crystal & space group & method & spectral reflectance R(λ) at 450 nm [%] & spectral reflectance R(λ) at 550 nm [%] & spectral reflectance R(λ) at 633 nm [%] & spectral reflectance R(λ) at 650 nm [%] \\
\hline
Al2AuPt & P4mm, No. 99 & r2SCAN meta-GGA & 46 & 48 & 58 & 57 \\